Q: What does hybrid DFT (HSE06) give for a (1 0 1) slab of tetragonal Bi2Ti (I4/mcm) (11.2 Å thick)?
A: The density of states within about 0.2 eV of the Fermi energy is 0.494 states/eV per atom.

Task: estimate the DFT (r2SCAN) result for a rhenium substitutional on silicon (Re_Si) in beta-MoSi2 (substituted fraction x = 1/18).
Answer: lattice constant a 4.630 Å, cell length c 6.553 Å, average distance from the dopant site to its 10 nearest neighbors 2.633 Å and relative change in volume per atom 1.665 %

Task: estimate the PBEsol+DMFT result for tetragonal NiPt2Fe (P4/mmm).
Answer: max. long-lived d moment (PM state) 2.819 Bohr magnetons and largest equal-time local magnetic moment of any d shell 2.982 Bohr magnetons

Task: estimate the BEEF-vdW result for a zirconium substitutional on hafnium (Zr_Hf) in tetragonal InHfMg2 (P4/mmm) (substituted fraction x = 1/8).
Answer: density of states within about 0.4 eV of the Fermi energy 0.469 states/eV per atom

Task: estimate the DFT (PBEsol) result for a (100)-oriented film of ZnNiRh4 (around 13 Å in thickness, indices relative to the ordered structure's axes).
Answer: calculated E_g 0.00 eV

Q: What does N12 give for a (10-10) slab of hexagonal Bi2In6Ni (P-62m) (6.9 Å thick) (remark: doubtful)?
A: The density of states within about 0.2 eV of the Fermi energy is 0.474 states/eV per atom.

Task: estimate the r2SCAN+rVV10 result for 3R-TaS2 (R3m).
Answer: density of states within about 0.4 eV of the Fermi energy 0.617 states/eV per atom

Q: What does DFT (PBEsol) give for a neutral silicon-on-nickel antisite (Si_Ni) (4-fold site) in tetragonal Ni3RuLa2Si4 (P-4m2) (cell size N_atoms = 30)?
A: The density of states within about 0.4 eV of the Fermi energy is 0.525 states/eV per atom.